First-principles data

* an O vacancy near the interface of SiO2 on 4H-SiC(1-100), 1.2 Å into the amorphous SiO2 from interface 2, at a site bonded to 2 Si: HSE06 (remark: one site in one model; a metastable level; this method missed its lab check; includes rebonding) E$_{opt}$(+1 → 0) above E$_V$ of 4H-SiC 1.43 eV, energy gained by relaxing the defect in charge state 0 from the geometry of charge state +1 1.36 eV, ΔQ between the relaxed geometries of charge states +1 and 0 2.8 amu^½ Å